First-principles data

Crystal, Case, Method, Remark, "log10(reaction probability per collision from the gas) at 300 °C, site blocking by the layer ignored"
HCOOH* → COOH* + H* on Mo(321) precovered with 9.0 CO/nm², surface cell area 1.11 nm², harmonic transition-state theory on r2SCAN+rVV10//rev-vdW-DF2, "the same calculation in rev-vdW-DF2 missed its lab check on clean surfaces' barriers; the layer has a lower arrangement that the search missed; the layer rearranges into a higher form than its reference, and a lower one may exist; the search may have missed a lower arrangement of the layer; any barrier to entering the layer is left out", 0.0
the reaction HCHO* → HCO* + H* on Ru(0001) precovered with 1.9 (MeCp) per nm², 1.59 nm² cell, harmonic transition-state theory on RPBE//rev-vdW-DF2, any barrier to entering the layer is left out, -0.1
elementary step CH3CH(CH3)OH* → CH3C(CH3)OH* + H* on Ir(111) precovered with 1.9 cyclopentadienyl groups per nm², surface cell area 1.61 nm², harmonic transition-state theory on optB88-vdW//rev-vdW-DF2, "the same calculation in rev-vdW-DF2 missed its lab check on clean surfaces' barriers; the layer has a lower arrangement that the search missed; any barrier to entering the layer is left out; may be too fast, as any rise to the separated fragments isn't counted", -3.8